r²SCAN+rVV10 run on rhombohedral CrF₆Nb (R-3) finished: magnetic moment = 0.62 μB per atom
HSE06 run on orthorhombic HNSi (Iba2) finished: calculated minimum direct band gap = 6.73 eV
r²SCAN run on tetragonal K₂NO₃Rb (I4cm) finished: crystal density = 2.63 g cm⁻³, E_hull (compound itself excluded from the hull) = 32 meV per atom, cohesive energy per atom = 3.30 eV/atom
r²SCAN run on hexagonal Co₃Ga₂Sr (P6/mmm), spin-restricted finished: cell volume per atom = 15.3 Å3/atom
r²SCAN run on monoclinic Br₂ITi (C2/m), bands: r2scan finished: frontier d-electron bandwidth W = 0.66 eV, largest hopping integral in the frontier d bands = 0.137 eV, dimensionality of the network of ions linked by large transfer integrals = 2, spread of the on-site energies of the frontier d orbitals = 0.03 eV
r²SCAN+rVV10 run on monoclinic NaClO₄·H₂O (C2/c) finished: crystal density = 2.22 g cm⁻³, E_hull (compound itself excluded from the hull) = 40 meV per atom, cohesive energy per atom = 3.20 eV/atom; vs lab value: NaClO4(H2O) (rhombohedral): density 2.02 g/cm³
r²SCAN run on orthorhombic Au₃Nb₄Os₂Ta₆ (Cmmm) finished: formation energy = -0.13 eV/atom
r²SCAN run on triclinic La₂O₁₃Si₂Ti₃ (P1) finished: cell volume per atom = 11.9 Å3/atom